Relaxed structures from a DFT study of Hg on Ge's site in GeO2 (P42/mnm)

They can include metastable forms and reference structures, such as a clean host or a free molecule. Learned potentials proposed many of the starting structures, and made any amorphous part.

A periodic cell (Ge47HgO96, charge -2), relaxed in HSE06:
144
Lattice="0 8.8233 8.6103 8.8233 0 -8.6103 0 8.8233 -8.6103" pbc="T T T"
O 7.447 7.447 -14.337
O 7.981 5.28 -12.92
Ge 6.623 6.623 -12.916
O 5.28 7.981 -12.92
O 7.968 9.678 -12.856
Ge 6.616 11.03 -12.905
Ge 8.811 4.415 -11.484
O 7.468 7.467 -11.465
Ge 4.415 8.81 -11.484
O 5.764 10.171 -11.474
O 7.475 11.882 -11.474
O 3.582 9.679 -10.061
O 5.272 12.374 -10.065
O 7.968 14.065 -10.061
O 7.962 5.269 -10.038
Ge 6.615 6.615 -10.043
O 5.269 7.962 -10.038
O 7.968 9.679 -10.031
Ge 6.609 11.037 -10.044
Hg 8.819 0.004 -8.61
O 7.483 3.039 -8.61
Ge 4.411 4.412 -8.61
Ge 8.819 4.395 -8.61
O 5.762 5.762 -8.61
O 3.039 7.483 -8.61
O 7.47 7.47 -8.61
Ge 4.395 8.819 -8.61
O 5.761 10.176 -8.61
O 1.515 10.337 -8.61
O 7.47 11.885 -8.61
O 7.31 16.131 -8.61
O 5.264 3.56 -7.178
O 3.559 5.264 -7.178
O 7.962 5.269 -7.182
Ge 6.615 6.615 -7.178
O 5.269 7.962 -7.182
O 3.582 9.679 -7.16
O 7.968 9.679 -7.19
Ge 6.609 11.037 -7.177
Ge 2.247 11.069 -7.168
O 5.272 12.374 -7.155
O 7.968 14.064 -7.16
Ge 6.577 15.4 -7.168
Ge 6.624 2.199 -7.142
Ge 2.197 6.626 -7.142
O 7.877 0.946 -6.884
O 0.944 7.879 -6.888
O 7.468 7.468 -5.755
O 5.685 1.406 -5.7
O 3.059 3.059 -5.737
O 7.417 3.139 -5.7
Ge 4.411 4.412 -5.735
Ge 8.81 4.415 -5.736
O 1.405 5.686 -5.7
O 5.764 5.764 -5.737
O 3.138 7.418 -5.7
Ge 0 8.823 -5.692
Ge 4.415 8.81 -5.736
O 1.376 10.199 -5.727
O 5.764 10.171 -5.746
O 3.073 11.896 -5.731
O 7.475 11.882 -5.746
Ge 4.412 13.235 -5.738
O 5.751 14.574 -5.731
O 7.968 9.678 -4.365
O 5.26 3.563 -4.296
O 3.563 5.261 -4.296
O 7.981 5.28 -4.301
Ge 2.207 6.616 -4.295
Ge 6.623 6.623 -4.305
O 5.28 7.981 -4.3
O 3.543 9.666 -4.31
Ge 2.2 11.023 -4.305
Ge 6.616 11.03 -4.316
O 0.842 12.366 -4.31
O 5.26 12.386 -4.315
O 3.563 14.084 -4.315
O 0.855 7.968 -4.245
O 3.073 3.073 -2.88
Ge 4.412 4.412 -2.872
O 1.348 5.764 -2.864
O 5.751 5.75 -2.88
O 7.447 7.447 -2.884
O 3.059 7.475 -2.864
Ge 4.408 8.836 -2.874
O 1.356 10.179 -2.855
O 5.685 10.229 -2.911
O 3.059 11.883 -2.874
O 7.417 11.962 -2.911
Ge 0.013 13.231 -2.874
Ge 4.411 13.235 -2.875
O 1.405 14.509 -2.91
O 5.764 14.587 -2.874
O 3.138 16.241 -2.91
Ge 0 8.823 -2.844
O 7.877 9.769 -1.726
O 0.944 16.702 -1.723
O 0.855 3.582 -1.45
O 3.551 5.272 -1.455
O 5.242 7.968 -1.45
Ge 6.624 11.022 -1.468
Ge 2.197 15.449 -1.468
Ge 2.247 2.246 -1.443
Ge 2.214 6.609 -1.433
Ge 6.577 6.577 -1.443
O 0.856 7.968 -1.42
O 3.554 9.684 -1.428
Ge 2.208 11.032 -1.433
O 0.861 12.377 -1.428
O 5.264 12.383 -1.432
O 3.559 14.087 -1.432
O 3.134 3.134 0
Ge 4.412 4.412 0
O 5.69 5.689 0
O 1.353 5.761 0
O 3.062 7.47 0
Ge 0 8.823 0
Ge 4.429 8.827 0
O 1.353 10.177 0
O 5.785 10.164 0
O 3.062 11.885 0
Ge 0.004 13.252 0
O 1.341 14.608 0
Ge 2.214 6.609 1.433
O 0.856 7.968 1.42
O 3.554 9.684 1.428
Ge 2.208 11.032 1.433
O 0.861 12.377 1.428
O 0.855 3.581 1.45
O 3.551 5.272 1.455
O 5.242 7.968 1.45
Ge 0 8.823 2.844
O 1.348 5.764 2.864
O 3.059 7.475 2.864
Ge 4.408 8.836 2.874
O 1.356 10.179 2.855
Ge 0.013 13.231 2.874
O 0.855 7.968 4.245
Ge 2.207 6.616 4.295
O 3.543 9.666 4.31
Ge 2.2 11.023 4.305
O 0.843 12.366 4.31
Ge 0 8.823 5.692
O 1.376 10.199 5.727

A periodic cell (Ge47HgO96, charge -1, net moment 1 μB), relaxed in HSE06:
144
Lattice="0 8.8233 8.6103 8.8233 0 -8.6103 0 8.8233 -8.6103" pbc="T T T"
O 7.453 7.453 -14.342
O 7.974 5.272 -12.917
Ge 6.624 6.624 -12.914
O 5.272 7.974 -12.917
O 7.968 9.679 -12.873
Ge 8.817 4.417 -11.483
O 7.47 7.47 -11.469
Ge 4.417 8.817 -11.483
O 5.769 10.17 -11.48
O 7.477 11.878 -11.48
O 3.584 9.684 -10.06
O 5.273 12.374 -10.069
O 7.962 14.063 -10.06
O 7.961 5.266 -10.04
Ge 6.615 6.615 -10.043
O 5.265 7.961 -10.04
O 7.968 9.679 -10.034
Ge 6.61 11.037 -10.046
O 7.485 3.038 -8.61
Ge 4.412 4.412 -8.61
O 5.759 5.76 -8.61
O 3.038 7.485 -8.61
O 7.469 7.469 -8.61
Ge 4.404 8.827 -8.61
O 5.764 10.177 -8.61
O 7.47 11.882 -8.61
Ge 8.819 13.242 -8.61
Ge 6.609 2.214 -7.155
O 5.263 3.56 -7.178
O 3.56 5.263 -7.178
O 7.961 5.266 -7.181
Ge 2.214 6.61 -7.155
Ge 6.615 6.615 -7.178
O 5.265 7.961 -7.181
O 3.584 9.684 -7.161
O 7.968 9.679 -7.187
Ge 6.61 11.037 -7.175
Ge 2.255 11.078 -7.168
O 5.273 12.374 -7.152
O 7.962 14.063 -7.161
Ge 6.569 15.392 -7.168
O 7.91 0.914 -6.974
O 0.914 7.91 -6.974
O 7.47 7.47 -5.752
O 5.722 1.382 -5.718
O 3.06 3.06 -5.739
O 7.442 3.101 -5.718
Ge 4.412 4.412 -5.734
Ge 8.817 4.417 -5.738
O 1.382 5.722 -5.718
O 5.763 5.763 -5.739
O 3.101 7.442 -5.718
Ge 0 8.823 -5.679
Ge 4.417 8.817 -5.738
O 1.37 10.193 -5.731
O 5.768 10.17 -5.741
O 3.072 11.895 -5.726
O 7.477 11.878 -5.741
Ge 4.412 13.235 -5.737
O 5.751 14.575 -5.726
Ge 6.613 2.21 -4.297
O 5.263 3.56 -4.303
O 3.56 5.263 -4.303
O 7.974 5.272 -4.304
Ge 2.21 6.613 -4.297
Ge 6.624 6.624 -4.307
O 0.855 7.968 -4.263
O 5.272 7.974 -4.304
O 3.551 9.672 -4.307
O 7.968 9.679 -4.347
Ge 2.199 11.023 -4.303
Ge 6.613 11.033 -4.313
O 0.849 12.375 -4.307
O 5.263 12.384 -4.307
O 3.56 14.086 -4.307
O 3.072 3.072 -2.885
Ge 4.412 4.412 -2.873
O 1.346 5.769 -2.869
O 5.751 5.751 -2.885
O 3.055 7.477 -2.869
O 7.453 7.453 -2.879
Ge 4.406 8.83 -2.873
O 1.354 10.177 -2.858
O 5.722 10.205 -2.893
O 3.06 11.883 -2.872
O 7.442 11.925 -2.893
Ge 0.006 13.229 -2.872
Ge 4.412 13.235 -2.876
O 1.382 14.545 -2.893
O 5.763 14.587 -2.872
O 3.101 16.265 -2.893
Ge 0 8.823 -2.844
O 7.91 9.737 -1.637
O 0.914 16.733 -1.637
O 3.551 5.273 -1.459
Ge 6.609 11.037 -1.455
Ge 2.214 15.433 -1.455
Ge 2.255 2.255 -1.442
O 0.861 3.584 -1.449
Ge 2.214 6.61 -1.435
Ge 6.569 6.569 -1.442
O 0.855 7.968 -1.424
O 5.24 7.962 -1.449
O 3.558 9.685 -1.429
Ge 2.208 11.032 -1.433
O 0.862 12.381 -1.429
O 5.263 12.383 -1.433
O 3.56 14.087 -1.433
Hg 0 0 0
O 1.521 1.521 0
O 3.137 3.137 0
Ge 0.004 4.404 0
Ge 4.412 4.412 0
O 5.686 5.686 0
O 1.353 5.764 0
O 7.302 7.302 0
O 3.059 7.47 0
Ge 0 8.823 0
Ge 4.419 8.819 0
O 1.354 10.177 0
O 5.786 10.162 0
O 3.064 11.887 0
O 1.338 14.609 0
O 0.861 3.584 1.449
Ge 2.214 6.61 1.435
O 0.855 7.968 1.424
O 5.24 7.962 1.449
O 3.558 9.685 1.429
Ge 2.208 11.032 1.432
O 0.862 12.381 1.429
O 3.551 5.273 1.459
Ge 0 8.823 2.844
O 1.346 5.769 2.869
O 3.055 7.477 2.869
Ge 4.406 8.83 2.872
O 1.354 10.177 2.858
Ge 0.006 13.229 2.872
Ge 2.21 6.614 4.297
O 0.855 7.968 4.263
O 3.551 9.672 4.307
Ge 2.199 11.023 4.303
O 0.849 12.375 4.307
Ge 0 8.823 5.679
O 1.37 10.193 5.731

A periodic cell (Ge47HgO96, charge +1, net moment 1 μB), relaxed in HSE06:
144
Lattice="0 8.8233 8.6103 8.8233 0 -8.6103 0 8.8233 -8.6103" pbc="T T T"
O 7.465 7.465 -14.339
O 7.969 5.265 -12.912
Ge 6.622 6.622 -12.9
O 5.265 7.969 -12.912
O 7.966 9.68 -12.88
O 7.471 7.471 -11.467
Ge 4.417 8.826 -11.481
O 5.765 10.175 -11.48
O 7.471 11.881 -11.48
Ge 8.82 13.23 -11.481
O 3.566 9.688 -10.054
O 5.266 12.381 -10.055
O 7.958 14.08 -10.054
O 7.965 5.256 -10.041
Ge 6.615 6.615 -10.04
O 5.256 7.965 -10.041
O 7.967 9.68 -10.034
Ge 6.613 11.034 -10.045
O 7.486 3.033 -8.61
Ge 4.412 4.412 -8.61
O 5.757 5.757 -8.61
O 3.033 7.486 -8.61
O 7.467 7.467 -8.61
Ge 4.414 8.835 -8.61
O 5.761 10.18 -8.61
O 7.466 11.885 -8.61
Ge 8.811 13.232 -8.61
Ge 6.574 2.249 -7.17
O 5.258 3.565 -7.177
O 3.565 5.258 -7.177
O 7.965 5.256 -7.179
Ge 2.249 6.574 -7.17
Ge 6.615 6.615 -7.181
O 5.256 7.965 -7.179
O 3.566 9.688 -7.167
O 7.967 9.68 -7.187
Ge 6.613 11.034 -7.176
O 5.266 12.381 -7.166
O 7.958 14.08 -7.167
O 7.948 0.875 -7.062
O 0.876 7.948 -7.062
Ge 2.251 11.074 -7.145
Ge 6.573 15.396 -7.145
O 7.471 7.471 -5.754
O 5.763 1.356 -5.739
O 3.062 3.062 -5.746
O 7.468 3.06 -5.739
Ge 4.412 4.412 -5.727
O 1.356 5.763 -5.739
O 5.761 5.761 -5.746
O 3.06 7.468 -5.739
Ge 4.417 8.826 -5.739
O 1.358 10.182 -5.729
O 5.765 10.175 -5.74
O 3.07 11.893 -5.717
O 7.471 11.881 -5.74
Ge 4.412 13.235 -5.738
Ge 8.82 13.23 -5.739
O 5.753 14.577 -5.717
Ge 0 8.823 -5.65
Ge 6.612 2.212 -4.299
O 5.266 3.557 -4.308
O 3.557 5.266 -4.308
O 7.969 5.265 -4.308
Ge 2.212 6.611 -4.299
Ge 6.622 6.622 -4.32
O 0.857 7.966 -4.269
O 5.265 7.969 -4.308
O 3.558 9.677 -4.302
O 7.966 9.68 -4.341
Ge 2.201 11.025 -4.29
Ge 6.611 11.035 -4.311
O 0.854 12.381 -4.302
O 5.266 12.381 -4.303
O 3.557 14.089 -4.303
Ge 2.212 15.435 -4.311
O 3.07 3.07 -2.894
Ge 0.003 4.417 -2.871
Ge 4.412 4.412 -2.872
O 1.352 5.765 -2.87
O 5.753 5.753 -2.894
O 3.058 7.471 -2.87
O 7.465 7.465 -2.882
Ge 4.406 8.82 -2.871
O 1.352 10.176 -2.856
O 5.763 10.179 -2.871
O 3.062 11.886 -2.865
O 7.468 11.884 -2.871
Ge 4.412 13.235 -2.883
O 1.356 14.586 -2.871
O 5.761 14.584 -2.865
O 3.06 16.291 -2.871
Ge 0 8.823 -2.834
Ge 2.251 2.251 -1.465
Ge 6.573 6.573 -1.465
O 7.948 9.699 -1.548
O 0.875 16.771 -1.548
O 0.865 3.566 -1.444
O 3.557 5.266 -1.445
Ge 2.21 6.613 -1.435
O 0.856 7.967 -1.423
O 5.257 7.958 -1.444
O 3.567 9.682 -1.431
Ge 2.208 11.031 -1.43
Ge 6.574 11.072 -1.44
O 0.859 12.39 -1.431
O 5.258 12.388 -1.434
O 3.565 14.081 -1.434
Ge 2.249 15.398 -1.44
Hg 0 0 0
O 1.467 1.467 0
O 3.093 3.093 0
Ge 0.012 4.414 0
Ge 4.412 4.412 0
O 5.73 5.73 0
O 1.357 5.762 0
O 7.356 7.356 0
O 3.062 7.466 0
Ge 0 8.823 0
Ge 4.409 8.811 0
O 1.356 10.179 0
O 5.79 10.161 0
O 3.067 11.89 0
O 1.337 14.613 0
O 0.865 3.566 1.444
O 3.557 5.266 1.445
Ge 2.21 6.613 1.435
O 0.856 7.967 1.423
O 5.257 7.958 1.444
O 3.567 9.682 1.431
Ge 2.208 11.031 1.43
O 0.859 12.39 1.431
Ge 0 8.823 2.834
Ge 0.003 4.417 2.871
O 1.352 5.765 2.87
O 3.058 7.471 2.87
Ge 4.406 8.82 2.871
O 1.352 10.176 2.856
O 0.857 7.966 4.269
O 3.558 9.677 4.302
Ge 2.201 11.025 4.29
O 0.854 12.381 4.302
Ge 0 8.823 5.65
O 1.358 10.182 5.729

A periodic cell (Ge47HgO96, charge +2), relaxed in HSE06:
144
Lattice="0 8.8233 8.6103 8.8233 0 -8.6103 0 8.8233 -8.6103" pbc="T T T"
O 7.47 7.47 -14.329
O 7.969 5.265 -12.91
Ge 6.619 6.619 -12.888
O 5.265 7.969 -12.91
O 7.965 9.682 -12.871
O 7.47 7.47 -11.462
Ge 4.414 8.828 -11.481
O 5.758 10.182 -11.475
O 7.465 11.888 -11.475
Ge 8.818 13.232 -11.481
O 3.546 9.685 -10.051
O 7.962 14.101 -10.051
O 7.968 5.25 -10.041
Ge 6.615 6.615 -10.037
O 5.25 7.968 -10.041
O 7.966 9.68 -10.031
Ge 6.616 11.031 -10.042
O 5.26 12.386 -10.041
O 7.486 3.029 -8.61
Ge 4.412 4.412 -8.61
O 5.756 5.756 -8.61
O 3.029 7.486 -8.61
O 7.466 7.466 -8.61
Ge 4.414 8.835 -8.61
O 5.755 10.183 -8.61
O 7.463 11.891 -8.61
Ge 8.811 13.233 -8.61
Ge 6.56 2.263 -7.171
O 5.255 3.568 -7.176
O 3.568 5.255 -7.176
O 7.968 5.25 -7.179
Ge 2.263 6.56 -7.171
Ge 6.615 6.616 -7.184
O 5.25 7.968 -7.179
O 3.546 9.685 -7.17
O 7.966 9.68 -7.19
Ge 6.616 11.031 -7.179
O 5.26 12.386 -7.179
O 7.962 14.101 -7.17
O 7.953 0.87 -7.064
O 0.87 7.953 -7.064
Ge 2.239 11.062 -7.121
Ge 6.584 15.407 -7.121
O 3.064 3.064 -5.751
O 5.76 5.76 -5.751
O 7.47 7.47 -5.759
O 5.772 1.351 -5.742
O 7.472 3.052 -5.742
Ge 4.412 4.412 -5.724
O 1.351 5.772 -5.742
O 3.051 7.472 -5.742
Ge 4.414 8.828 -5.739
O 1.353 10.177 -5.719
O 5.758 10.182 -5.745
O 3.069 11.892 -5.712
O 7.465 11.888 -5.745
Ge 4.412 13.235 -5.738
Ge 8.818 13.232 -5.739
O 5.755 14.578 -5.712
Ge 0 8.823 -5.63
Ge 6.61 2.213 -4.295
O 5.266 3.557 -4.307
O 3.557 5.266 -4.307
O 7.969 5.265 -4.311
Ge 2.213 6.61 -4.295
Ge 6.619 6.619 -4.332
O 0.858 7.965 -4.261
O 5.265 7.969 -4.311
O 3.558 9.678 -4.299
O 7.965 9.682 -4.349
Ge 2.204 11.027 -4.278
Ge 6.61 11.037 -4.315
O 0.855 12.382 -4.299
O 5.266 12.38 -4.304
O 3.557 14.089 -4.304
Ge 2.213 15.433 -4.315
O 3.069 3.069 -2.898
Ge 0.005 4.414 -2.871
Ge 4.412 4.412 -2.872
O 1.358 5.758 -2.865
O 5.755 5.755 -2.898
O 3.065 7.465 -2.865
O 7.47 7.47 -2.892
Ge 4.409 8.818 -2.871
O 1.353 10.176 -2.851
O 5.772 10.175 -2.869
O 3.064 11.887 -2.86
O 7.472 11.875 -2.869
Ge 4.412 13.235 -2.886
O 1.351 14.595 -2.869
O 5.76 14.583 -2.86
O 3.052 16.295 -2.869
Ge 0 8.823 -2.826
Ge 2.239 2.239 -1.49
Ge 6.584 6.584 -1.49
O 7.953 9.693 -1.546
O 0.87 16.776 -1.546
O 0.862 3.546 -1.44
O 3.563 5.26 -1.431
Ge 2.207 6.616 -1.431
O 0.857 7.966 -1.42
O 5.277 7.962 -1.44
O 3.573 9.678 -1.431
Ge 2.208 11.031 -1.427
Ge 6.56 11.087 -1.439
O 0.855 12.396 -1.431
O 5.255 12.391 -1.434
O 3.568 14.078 -1.434
Ge 2.263 15.383 -1.439
Hg 0 0 0
O 1.389 1.389 0
O 3.041 3.041 0
Ge 0.012 4.414 0
Ge 4.412 4.412 0
O 1.36 5.755 0
O 5.782 5.782 0
O 7.434 7.434 0
O 3.068 7.463 0
Ge 0 8.823 0
Ge 4.41 8.812 0
O 1.357 10.18 0
O 5.794 10.161 0
O 3.067 11.89 0
O 1.337 14.618 0
O 0.862 3.546 1.44
O 3.563 5.26 1.431
Ge 2.207 6.616 1.432
O 0.857 7.966 1.42
O 5.277 7.962 1.44
O 3.573 9.678 1.431
Ge 2.208 11.031 1.427
O 0.855 12.396 1.431
Ge 0 8.823 2.826
Ge 0.005 4.415 2.871
O 1.358 5.758 2.865
O 3.065 7.465 2.865
Ge 4.409 8.818 2.871
O 1.353 10.176 2.851
O 0.859 7.965 4.261
O 3.558 9.678 4.299
Ge 2.204 11.027 4.278
O 0.855 12.382 4.299
Ge 0 8.823 5.63
O 1.353 10.177 5.719

A periodic cell (Ge47HgO96, charge +2), relaxed in HSE06:
144
Lattice="0 8.8233 8.6103 8.8233 0 -8.6103 0 8.8233 -8.6103" pbc="T T T"
O 7.47 7.47 -14.33
O 7.969 5.265 -12.911
Ge 6.619 6.619 -12.889
O 5.265 7.969 -12.911
O 7.965 9.682 -12.872
O 7.471 7.47 -11.463
Ge 4.415 8.828 -11.482
O 5.758 10.182 -11.476
O 7.465 11.888 -11.476
Ge 8.818 13.232 -11.482
O 3.546 9.685 -10.052
O 7.962 14.1 -10.052
O 7.968 5.25 -10.042
Ge 6.616 6.615 -10.038
O 5.25 7.968 -10.042
O 7.966 9.68 -10.032
Ge 6.616 11.03 -10.043
O 5.26 12.386 -10.042
O 7.486 3.029 -8.611
Ge 4.412 4.411 -8.611
O 5.756 5.756 -8.611
O 3.029 7.486 -8.611
O 7.467 7.466 -8.611
Ge 4.414 8.835 -8.611
O 5.756 10.183 -8.611
O 7.464 11.891 -8.611
Ge 8.812 13.233 -8.611
Ge 6.56 2.263 -7.173
O 5.255 3.568 -7.177
O 3.568 5.255 -7.178
O 7.968 5.25 -7.181
Ge 2.263 6.56 -7.173
Ge 6.616 6.615 -7.185
O 5.25 7.968 -7.181
O 3.546 9.685 -7.171
O 7.966 9.68 -7.191
Ge 6.616 11.03 -7.18
O 5.26 12.386 -7.181
O 7.962 14.1 -7.171
O 7.953 0.87 -7.065
O 0.87 7.953 -7.065
Ge 2.239 11.062 -7.122
Ge 6.584 15.407 -7.122
O 3.064 3.064 -5.752
O 5.76 5.759 -5.752
O 7.471 7.47 -5.76
O 5.772 1.351 -5.743
O 7.472 3.051 -5.743
Ge 4.412 4.411 -5.725
O 1.351 5.772 -5.743
O 3.052 7.472 -5.743
Ge 4.415 8.828 -5.74
O 1.354 10.177 -5.72
O 5.758 10.182 -5.746
O 3.069 11.892 -5.713
O 7.465 11.888 -5.746
Ge 4.412 13.235 -5.739
Ge 8.818 13.232 -5.74
O 5.755 14.578 -5.713
Ge 0 8.823 -5.631
O 7.965 9.682 -4.35
Ge 6.61 2.213 -4.297
O 5.266 3.557 -4.308
O 3.557 5.266 -4.308
O 7.969 5.265 -4.312
Ge 2.213 6.61 -4.297
Ge 6.619 6.619 -4.334
O 0.859 7.965 -4.262
O 5.265 7.969 -4.312
O 3.558 9.678 -4.301
Ge 2.204 11.027 -4.279
Ge 6.61 11.036 -4.316
O 0.855 12.381 -4.301
O 5.266 12.38 -4.305
O 3.557 14.089 -4.305
Ge 2.214 15.433 -4.316
O 3.069 3.068 -2.899
Ge 0.005 4.414 -2.872
Ge 4.412 4.411 -2.873
O 1.359 5.758 -2.866
O 5.755 5.754 -2.899
O 3.065 7.465 -2.866
O 7.47 7.47 -2.893
Ge 4.409 8.818 -2.872
O 1.353 10.176 -2.853
O 5.772 10.174 -2.87
O 3.064 11.887 -2.861
O 7.472 11.875 -2.87
Ge 4.412 13.235 -2.887
O 1.351 14.595 -2.87
O 5.76 14.583 -2.861
O 3.052 16.295 -2.87
Ge 0 8.823 -2.827
Ge 2.239 2.239 -1.491
Ge 6.584 6.584 -1.491
O 7.953 9.693 -1.547
O 0.87 16.776 -1.548
O 0.862 3.546 -1.442
O 3.563 5.26 -1.432
Ge 2.207 6.616 -1.433
O 0.857 7.966 -1.422
O 5.278 7.962 -1.442
O 3.573 9.678 -1.432
Ge 2.208 11.031 -1.428
Ge 6.56 11.086 -1.44
O 0.855 12.396 -1.432
O 5.255 12.391 -1.435
O 3.568 14.078 -1.435
Ge 2.263 15.383 -1.44
Hg 0 0 -0.001
O 1.39 1.389 -0.001
O 3.041 3.041 -0.001
Ge 0.012 4.413 -0.001
Ge 4.412 4.411 -0.001
O 1.36 5.755 -0.001
O 5.782 5.782 -0.001
O 7.434 7.434 -0.001
O 3.068 7.463 -0.001
Ge 0 8.823 -0.001
Ge 4.41 8.811 -0.001
O 1.357 10.18 -0.001
O 5.794 10.161 -0.001
O 3.067 11.89 -0.001
O 1.338 14.617 -0.001
O 0.862 3.546 1.439
O 3.563 5.26 1.43
Ge 2.207 6.616 1.43
O 0.857 7.966 1.419
O 5.278 7.962 1.439
O 3.573 9.678 1.43
Ge 2.208 11.031 1.426
O 0.855 12.396 1.43
Ge 0 8.823 2.825
Ge 0.005 4.414 2.87
O 1.359 5.758 2.864
O 3.065 7.465 2.864
Ge 4.409 8.818 2.87
O 1.353 10.176 2.85
O 0.859 7.964 4.26
O 3.558 9.678 4.298
Ge 2.204 11.027 4.277
O 0.855 12.381 4.298
Ge 0 8.823 5.628
O 1.354 10.177 5.718

A periodic cell (Ge47HgO96, charge +1, net moment 1 μB), relaxed in HSE06:
144
Lattice="0 8.8233 8.6103 8.8233 0 -8.6103 0 8.8233 -8.6103" pbc="T T T"
O 7.465 7.464 -14.34
O 7.969 5.265 -12.913
Ge 6.622 6.622 -12.901
O 5.265 7.969 -12.913
O 7.966 9.68 -12.88
O 7.471 7.47 -11.467
Ge 4.417 8.826 -11.482
O 5.765 10.175 -11.481
O 7.471 11.881 -11.481
Ge 8.82 13.229 -11.482
O 3.566 9.688 -10.055
O 5.266 12.38 -10.056
O 7.958 14.08 -10.055
O 7.965 5.256 -10.042
Ge 6.615 6.615 -10.041
O 5.256 7.964 -10.042
O 7.967 9.679 -10.035
Ge 6.613 11.033 -10.046
O 7.486 3.033 -8.611
Ge 4.412 4.411 -8.611
O 5.757 5.756 -8.611
O 3.033 7.486 -8.611
O 7.467 7.467 -8.611
Ge 4.414 8.835 -8.611
O 5.761 10.18 -8.611
O 7.466 11.885 -8.611
Ge 8.811 13.232 -8.611
Ge 6.574 2.249 -7.171
O 5.258 3.565 -7.178
O 3.565 5.258 -7.178
O 7.965 5.256 -7.18
Ge 2.249 6.574 -7.171
Ge 6.615 6.615 -7.181
O 5.256 7.964 -7.18
O 3.566 9.688 -7.167
O 7.967 9.679 -7.188
Ge 6.613 11.033 -7.176
O 5.266 12.38 -7.166
O 7.958 14.08 -7.167
O 7.948 0.875 -7.063
O 0.875 7.947 -7.063
Ge 2.25 11.073 -7.146
Ge 6.573 15.395 -7.146
O 7.471 7.471 -5.755
O 5.763 1.355 -5.74
O 3.062 3.062 -5.746
O 7.468 3.06 -5.74
Ge 4.412 4.411 -5.728
O 1.356 5.763 -5.74
O 5.761 5.761 -5.746
O 3.06 7.467 -5.74
Ge 0 8.823 -5.65
Ge 4.417 8.826 -5.74
O 1.359 10.181 -5.729
O 5.765 10.175 -5.741
O 3.07 11.893 -5.717
O 7.471 11.881 -5.741
Ge 4.412 13.235 -5.739
Ge 8.82 13.229 -5.74
O 5.753 14.576 -5.717
Ge 6.611 2.212 -4.3
O 5.266 3.557 -4.308
O 3.557 5.266 -4.308
O 7.969 5.265 -4.309
Ge 2.212 6.611 -4.3
Ge 6.622 6.622 -4.321
O 0.857 7.966 -4.27
O 5.265 7.969 -4.309
O 3.558 9.677 -4.302
O 7.966 9.68 -4.342
Ge 2.201 11.024 -4.291
Ge 6.611 11.035 -4.312
O 0.854 12.381 -4.303
O 5.266 12.38 -4.303
O 3.557 14.089 -4.303
Ge 2.212 15.435 -4.312
O 3.07 3.07 -2.894
Ge 0.003 4.417 -2.872
Ge 4.412 4.411 -2.873
O 1.352 5.765 -2.871
O 5.753 5.753 -2.894
O 3.058 7.471 -2.871
O 7.465 7.464 -2.882
Ge 4.407 8.82 -2.872
O 1.352 10.175 -2.857
O 5.763 10.179 -2.872
O 3.062 11.885 -2.866
O 7.468 11.883 -2.872
Ge 4.412 13.235 -2.884
O 1.356 14.586 -2.872
O 5.761 14.584 -2.866
O 3.06 16.291 -2.872
Ge 0 8.823 -2.835
Ge 2.25 2.25 -1.466
Ge 6.573 6.572 -1.466
O 7.948 9.698 -1.549
O 0.875 16.771 -1.549
O 0.865 3.566 -1.444
O 3.557 5.266 -1.445
Ge 2.21 6.613 -1.435
O 0.856 7.967 -1.424
O 5.257 7.958 -1.444
O 3.567 9.682 -1.432
Ge 2.208 11.031 -1.43
Ge 6.574 11.072 -1.441
O 0.859 12.39 -1.432
O 5.258 12.388 -1.434
O 3.565 14.081 -1.434
Ge 2.249 15.397 -1.441
Hg 0 0 -0.001
O 1.467 1.467 -0.001
O 3.093 3.093 -0.001
Ge 0.012 4.414 -0.001
Ge 4.411 4.411 -0.001
O 5.73 5.73 -0.001
O 1.357 5.761 -0.001
O 7.356 7.356 -0.001
O 3.062 7.466 -0.001
Ge 0 8.823 -0.001
Ge 4.409 8.811 -0.001
O 1.356 10.179 -0.001
O 5.79 10.16 -0.001
O 3.066 11.89 -0.001
O 1.337 14.613 -0.001
O 0.865 3.566 1.443
O 3.557 5.266 1.444
Ge 2.21 6.613 1.434
O 0.856 7.967 1.423
O 5.257 7.958 1.443
O 3.567 9.682 1.43
Ge 2.208 11.031 1.429
O 0.859 12.39 1.43
Ge 0 8.823 2.834
Ge 0.003 4.416 2.87
O 1.352 5.765 2.869
O 3.058 7.471 2.869
Ge 4.406 8.82 2.87
O 1.352 10.175 2.856
O 0.857 7.966 4.269
O 3.558 9.677 4.301
Ge 2.201 11.024 4.289
O 0.854 12.381 4.301
Ge 0 8.823 5.649
O 1.358 10.182 5.728
